* W₂Co₃Ni₃ (R32): EAM (force field) (remark: without LO-TO splitting) highest phonon wavenumber at q = 0 (without LO–TO splitting) 340 cm-1
* Hf2NbC2N (Imm2): PET-MAD-S 1.6 (machine-learned potential) (remark: without LO-TO splitting) highest phonon wavenumber at q = 0 (without LO–TO splitting) 626 cm-1
* Cd₃HgZn₃S₇ (R3m): PET-OMat-S (machine-learned potential) (remark: without LO-TO splitting) highest phonon wavenumber at q = 0 (without LO–TO splitting) 317 cm-1
* ZrNiPdSi₂ (I-4m2): HSE (remark: without LO-TO splitting) highest phonon wavenumber at q = 0 (without LO–TO splitting) 514 cm-1
* Cu₂GaInO₄ (P-3m1): GGA-PBEsol (remark: without LO-TO splitting) highest phonon wavenumber at q = 0 (without LO–TO splitting) 724 cm-1
* Tl₂MnFCl₃ (Immm): CHGNet 0.3.0 (machine-learned potential) (remark: not the ground state; without LO-TO splitting) highest phonon wavenumber at q = 0 (without LO–TO splitting) 348 cm-1
* SrBa₄Se₄S (Immm): PET-OMat-S (machine-learned potential) (remark: without LO-TO splitting) highest phonon wavenumber at q = 0 (without LO–TO splitting) 205 cm-1
* TiNbGaC (P-6m2): GGA-PBEsol (remark: without LO-TO splitting) highest phonon wavenumber at q = 0 (without LO–TO splitting) 659 cm-1
* TaWAl6 (C2/m): MACE-MPA-0 (machine-learned potential) (remark: without LO-TO splitting) highest phonon wavenumber at q = 0 (without LO–TO splitting) 369 cm-1
* Y₂ZrIr₃ (P4/mmm): PET-MAD-S 1.6 (machine-learned potential) (remark: without LO-TO splitting) highest phonon wavenumber at q = 0 (without LO–TO splitting) 211 cm-1
* HfTiAg (I4mm): MACE-MPA-0 (machine-learned potential) (remark: without LO-TO splitting) highest phonon wavenumber at q = 0 (without LO–TO splitting) 238 cm-1
* ScAuSn (P6₃/mmc): GGA-PBEsol (remark: without LO-TO splitting) highest phonon wavenumber at q = 0 (without LO–TO splitting) 220 cm-1
* BaAlGe (P-6m2): PET-OMAD-S (machine-learned potential) (remark: without LO-TO splitting) highest phonon wavenumber at q = 0 (without LO–TO splitting) 337 cm-1
* Zn₂HgP₆F₆ (C2/m): vdW-DF-C09 (remark: without LO-TO splitting) highest phonon wavenumber at q = 0 (without LO–TO splitting) 533 cm-1
* Hf₄TaN₄ (I4/m): GGA-PBEsol (remark: without LO-TO splitting) highest phonon wavenumber at q = 0 (without LO–TO splitting) 587 cm-1
* C₆H₉FO₄ (P2₁2₁2₁), under 6 GPa: r2SCAN+D3(BJ) (remark: without LO-TO splitting) highest phonon wavenumber at q = 0 (without LO–TO splitting) 3353 cm-1